LDA gives WMoGeSi3 (P4mm) (+1.5% biaxial strain in the (001) plane) a DOS near EF (about ±0.2 eV) of 0.111 states/eV per atom. HSE06 predicts that tetragonal GaNaTe2 (P-4m2) (biaxially strained by -0.5% in the (001) plane) has a strain perpendicular to the (001) plane of 0.385 %. rev-vdW-DF2 predicts that Ga8Se5S3 (P3m1) (+2% biaxial strain in the (0001) plane, other dimensions held) has a calculated band-gap energy of 0.57 eV. PET-MAD-S 1.6+D3(BJ) (machine-learned potential) predicts that rhombohedral SiCl3 (R-3) (biaxially strained by -0.8% in the (0001) plane) has a strain energy per atom of 0.225 meV per atom and a mean in-plane normal stress in the tension-positive convention of -0.166 GPa. PBEsol+SOC predicts that tetragonal GaRuMn2 (P4/mmm) has a calculated band-gap energy of 0.00 eV. r2SCAN+SOC gives Zr4N5 (C2/m) a DOS near EF (about ±0.2 eV) of 0.211 states/eV per atom. HSE06 predicts that tetragonal CuAg7 (I4/mmm) (remark: doubtful) has a DOS near EF (about ±0.2 eV) of 0.225 states/eV per atom. HSE12s gives tetragonal InPd2Zr (P4/mmm) a volume per atom of 18.4 Å^3/atom. PBEsol gives hexagonal CdCaOS (P6_3mc) (under uniaxial strain of +1.5% in the [0001] direction) a volume per atom of 19.2 Å^3/atom. rev-vdW-DF2 predicts that trigonal PtSe2O6F2 (P-3) has a calculated band-gap energy of 0.00 eV. r2SCAN+rVV10 gives rhombohedral Sn2GeTe6 (R-3) a volumetric mass density of 6.702 g/cc, an average distance from each atom to its closest neighbor of 2.950 Å, an a-axis length of 7.380 Å, a length of lattice vector c of 16.95 Å and a ⟨d⟩ from the Te site to its 3 NNs of 2.989 Å. r2SCAN gives monoclinic Ga2Sn4S (C2/m) a volume per atom of 23.9 Å^3/atom. PET-OMat-S (machine-learned potential) gives AuNi2Sn2 (Pmma) a bulk modulus of 118 GPa. PBEsol predicts that Mg2GaAl3O8 (R3m) (-1.2% biaxial strain in the (10-10) plane) has a me* of 0.35 m_e. MACE-MPA-0 (machine-learned potential) gives tetragonal CuCo2Mo (I4/mmm) a volume per atom of 11.9 Å^3/atom. r2SCAN+D3(BJ) gives monoclinic C10H2Cl2O2S2 (P2_1/c) (P = 4 GPa) (remark: without LO-TO splitting) a top zone-centre optical mode of 3286 1/cm. PBEsol predicts that trigonal Fe2SrBa3O9 (P-3m1) has a VRH shear modulus G of 57.07 GPa, a VRH Young's modulus of 142.0 GPa, a largest single-site spin moment (m_max) of 2.138 μ_B, a νH of 0.244 and a polycrystalline longitudinal sound velocity of 5.229 km s⁻¹. r2SCAN+rVV10 predicts that monoclinic C6Br4O6Ru2 (C2/m) has a calculated band-gap energy of 2.57 eV. PBEsol gives tetragonal Zn2Ca2Sr3Ba5 (I4mm) (I4mm ordered phase, 29% dissimilar pairs) a volume per atom of 44.3 Å^3/atom. HSE06 predicts that rhombohedral Ge3Si3N8 (R3) (+3% strain along the [0001] axis, no transverse cell relaxation) has an average distance from each atom to its closest neighbor of 1.771 Å, a min. N–1NN distance of 1.745 Å and a distance from nitrogen to the furthest atom in its first coordination sphere of 1.877 Å. MACE-MPA-0 (machine-learned potential) predicts that CoIr2Ni3Si6 (P4mm) has a formation energy per atom of -0.47 eV/atom. LDA gives rhombohedral CdCo3Ca2 (R-3m) (remark: without LO-TO splitting) a top zone-centre optical mode of 247 1/cm. Experimentally, MgO (periclase, Fm-3m) at ambient pressure has a density of 3.6 g/cm³ (specific gravity). HSE06 gives MgO (Pm-3m) (at 12 GPa) an a-axis length of 2.562 Å, a volumetric mass density of 3.978 g/cc, an average distance from each atom to its closest neighbor of 2.219 Å, a min. Mg–1NN distance of 2.219 Å, a distance from magnesium to the furthest atom in its first coordination sphere of 2.219 Å and a dilatation ΔV/V of -6.376 %. PBEsol predicts that tetragonal Ga3Co4Ge (P4/mmm) (P = 10 GPa) has a net spin moment of 0.17 μB/atom. HSE06 gives monoclinic PtSnS4 (P2/m) a me* of 0.51 m_e. PBEsol gives tetragonal AuAgIr4Y6 (I4/mmm) (in the unit cell of Y6Cu4AgAu) a bulk modulus of 105 GPa. r2SCAN predicts that rhombohedral AlInO3 (R3c) (biaxially strained by -3% in the (10-10) plane) (remark: without LO-TO splitting) has a top zone-centre optical mode of 747 1/cm. MACE-MPA-0 (machine-learned potential) gives tetragonal AlCo3Ti2 (P4/mmm) a volume per atom of 12.7 Å^3/atom. PET-OMat-S+D3(BJ) (machine-learned potential) gives rhombohedral COTe (R3m) (P = 2 GPa) a lowest zone-center optical phonon frequency (negative if imaginary) of 142.7 1/cm. PBEsol gives rhombohedral Cu2Pt3 (R-3m) a DOS near EF (about ±0.2 eV) of 0.826 states/eV per atom, a VRH shear modulus G of 85.25 GPa, a VRH Young's modulus of 228.9 GPa, a second-order elastic constant C11 of 412.5 GPa, a second-order elastic constant C12 of 177.1 GPa and a second-order elastic constant C13 of 162.5 GPa. r2SCAN predicts that cubic RuMoNb2 (Fm-3m) has a νH of 0.303, a polycrystalline longitudinal sound velocity of 6.261 km s⁻¹, a transverse wave speed cT in a polycrystalline solid of 3.327 km s⁻¹ and a ΘD (elastic) of 437.6 K. PET-MAD-S 1.6 (machine-learned potential) predicts that monoclinic Sn3Pb3S4Se2 (C2/m) has a volume per atom of 26.7 Å^3/atom.